Computed values

a-SiO2 with 4.1 surface OH sites per nm², band of the bend of OH bonded to Si (the higher in wavenumber of 2 such; one mode per cell) at the reacting site after the step O-H* + O-Hf(OH)3* → (O)2Hf(OH)2* + H2O (earlier: HfCl4 binds at O-H and loses Cl as HCl, then H2O replaces the grafted group's Cl with OH, releasing HCl (three times)), cell area 1.5 nm² by PBEsol (remark: not checked against measurements; one small patch, and a learned potential made the glass; the product may have lower forms) => integrated IR absorption intensity per cell, polarised along the surface normal 0.1 km/mol